Task: estimate the r²SCAN result for K substituting for In in Al3InP4 (P-43m) (alloy with an ordered atomic arrangement).
Answer: shortest K–P bond length, q = -2 2.80 Å and off-center displacement of K (charge state -2) 0.07 Å

Q: What does TASK give for O interstitial near the amorphous HfO2/amorphous In2O3 interface (d = 5.0 Å from interface 2 into a-In2O3, first shell: 2 In / 1 O (charge +2), 3 In (charge -2)) (remark: one site in one model; a metastable level in HSE06; the glass itself may hold the carrier; includes a wider rearrangement of the stack; the defect moves or rebonds away from this site; not converged with the cell's size; the same calculation in HSE06 missed its lab check)?
A: The E(0/-1) − EV, with EV of amorphous In2O3 is 1.74 eV.

Q: What does r²SCAN give for an O vacancy with added H and F near the interface of HfO2/SiO2 on Si0.75Ge0.25(001) strained to Si (within the amorphous SiO2 network, 0.1 Å beyond interface 1, where the upper (001) surface of Si0.75Ge0.25 joins it) (remark: one site in one model; shallow levels aren't counted)?
A: The stable charge state across the Si0.75Ge0.25 band gap is 0.00 e.

Q: What does ωB97M-V/SMD//B3LYP-D4 give for the intermediate in the aqueous cleavage of the Ge-Ge bond of GeH(GeH3)2-GeH3 (a cluster model of germanium) by F⁻ with NH4⁺ (3 further explicit waters, etchant at 1 mol/L, its parts already together, direct path with no adduct; at this point: with the bond broken and a new group on the center)?
A: The IAO-derived charge of the germanium center is 0.57 e, the IAO charge on the leaving Ge is -0.41 e and the WBI of the newly formed Ge–F bond is 0.47.

Q: What does r²SCAN give for an O atom (bonded to 2 Ga and 1 Zn; 3.84 Å from the defect) at interstitial H (charge -1; as H on metal; nearest metals Zn at 1.7 Å, Zn at 1.8 Å, Ga at 3.0 Å, Ga at 3.1 Å and Ga at 3.1 Å) in amorphous ternary oxide containing gallium and zinc in a mole ratio of 1 to 1 (remark: not checked against measurements; a learned potential made the glass; usually not the lowest form at this charge; without the cell's charged background, about 0.2 eV higher per unit of positive charge; with the core hole its sign may differ)?
A: The initial-state contribution to the O 1s binding energy shift from the average over O atoms in the defect-free film is -0.27 eV and the initial-state O 1s core-level shift (CLS) from the same atom's binding energy in the pristine structure is -0.13 eV.

Task: estimate the HISS result for an oxygen vacancy with N added, close to the interface between SiO2 and Si(001) (model 3) (5.6 Å from interface 1 on the amorphous SiO2 side) (remark: one site in one model; not checked against measurements).
Answer: passivation energy relative to N2 molecules (negative if exothermic) with the Fermi level at Si midgap -1.68 eV and passivation energy with NH3, releasing 3/2 H2 (negative if exothermic, Fermi level at Si midgap) -0.45 eV

Task: estimate the r²SCAN+rVV10 result for the reaction O-H* + O-ZrCl3* → (O)2ZrCl2* + HCl (later ligand exchange; following O-H* + ZrCl4 → O-ZrCl3* + HCl; the grafted Zr is bonded to two O and one OH of the surface) on hydroxylated m-HfO2(-111) slab carrying 2.3 terminal OH and 2.3 bridging OH groups per square nanometre (computational cell spanning 1.31 nm^2) (remark: not checked against measurements).
Answer: reaction energy to the separated products 2.14 eV, reaction energy to separated products at the most favourable site found 2.05 eV, ΔEr to the adsorbed state, before desorption 1.48 eV and E_des of the gas-phase product 0.67 eV

Q: What does r²SCAN give for C on S's site next to Re on Mo's site in 2H-MoS2 (P63/mmc) (2H polytype, at the measured lattice, charge -1, Cs symmetry, local vibrational mode: the highest of 3, mainly a stretch of Re-C)?
A: The ¹²C→¹³C isotope shift of the harmonic frequency for the defect's C atom is -23.5 1/cm.

Q: What does binary-encounter-Bethe (BEB) theory on G0W0 levels//ωB97X-D3(BJ) give for gaseous GeH2Cl2 (name: dichlorogermane) (remark: not checked against measurements)?
A: The total cross section for ionization by electron impact at 100 eV is 10.3 Å², the total cross section for ionization by electron impact at 200 eV is 7.75 Å², the total cross section for ionization by electron impact at 500 eV is 4.36 Å² and the total cross section for ionization by electron impact at 1000 eV is 2.60 Å².

Q: What does optB88-vdW//rev-vdW-DF2 give for atomic chlorine adsorbed on the Si-terminated (10-12) surface of TaSi2 with 3.9 preadsorbed N(CH3)2 per nm² (periodic surface cell of 1.53 square nanometres) (remark: the same calculation in rev-vdW-DF2 missed its lab check on clean surfaces)?
A: The chemisorption or physisorption energy (negative if bound) is -3.44 eV and the change in adsorption energy relative to the clean surface (positive = weaker binding) is 0.12 eV.

Task: estimate the LAK on r²SCAN geometries result for a Ga atom (bonded to 4 O; 3.22 Å from the defect) at interstitial H (charge +1; as a hydroxyl; nearest metals Ga at 2.5 Å, In at 2.6 Å, In at 2.8 Å, In at 2.8 Å and In at 3.1 Å) in non-crystalline In–Ga–Zn oxide with [In]:[Ga]:[Zn] = 2:3:1 (remark: such values missed their lab check; a learned potential made the glass).
Answer: C_Q(⁷¹Ga) 14.9 MHz

Task: estimate the LDA result for Ba,W-codoped polar orthorhombic HfO2 (Pca2₁) with 6.25% Ba and 6.25% W on the cation sites (zero external stress, one special quasi-random Hf28Ba2W2O64 cell, domain-wall-free switching with interchange of the spacer and polar layers) (remark: not checked against measurements).
Answer: relative energy of the reversed state (initial state = 0, dopants not redistributed) -8.6 meV per formula unit and half the switched polarization along c 54.7 μC/cm²

Task: estimate the HSE06 ΔSCF on r²SCAN+rVV10 geometries result for a Ru atom (in a molecule with no bond to the surface; bonded to 10 C) of intact adsorbed (benzene)(1,3-cyclohexadiene)ruthenium on amorphous Al2O3 with 7.2 OH per nm² (coverage 0.90 per nm²) (remark: not checked against measurements; one small patch, and a learned potential made the glass; the surface is metastable, as it has a lower form; less sure for a transition metal in a compound).
Answer: core-level Ru 3d5/2 binding-energy shift (relative to Ru bonded to 10 C in gaseous Ru(C6H6)(chd)) -0.52 eV

Task: estimate the G0W0@ωB97X-D3(BJ)//ωB97X-D3(BJ) result for gaseous SiF2(NH2)2 (name: diaminodifluorosilane).
Answer: EB of occupied level 1 (numbered from the HOMO, degenerate levels grouped) 11.0 eV, EB of occupied level 2 (numbered from the HOMO, degenerate levels grouped) 14.5 eV, EB of occupied level 3 (numbered from the HOMO, degenerate levels grouped) 15.0 eV, EB of occupied level 4 (numbered from the HOMO, degenerate levels grouped) 15.5 eV, EB of occupied level 5 (numbered from the HOMO, degenerate levels grouped) 16.4 eV and EB of occupied level 6 (numbered from the HOMO, degenerate levels grouped) 16.9 eV

Q: What does harmonic transition-state theory on rev-vdW-DF2 give for the dissociation of adsorbed H2 into 2 adsorbed H on Si-terminated tetragonal WSi2(112) precovered with O at 12.1 atoms/nm² (periodic surface cell of 1.24 square nanometres) (remark: this method missed its lab check on clean surfaces' barriers; the barrier may be too high, as the path starts above the reactants' lowest state; the surface itself rearranges; the layer rearranges into a higher form than its reference, and a lower one may exist; may include a further rebuilding of the surface)?
A: The log₁₀ of the reaction probability per gas-surface collision at 300 °C, without blocking by the layer is -9.3.

Task: estimate the r²SCAN+rVV10 on rescaled rev-vdW-DF2 geometries result for F absorbed interstitially just under the (10-10) surface of Ru (1.4 × 10¹⁴ F atoms/cm², most stable position down to a depth of 2.15 Å) (remark: the same calculation in rev-vdW-DF2 missed its lab check on pure metals; a host atom moved far off its site).
Answer: ΔE_abs = E(host + F) + ½ E(H2, gas) − E(host) − E(HF, gas) 4.25 eV and relative energy vs. surface F 5.06 eV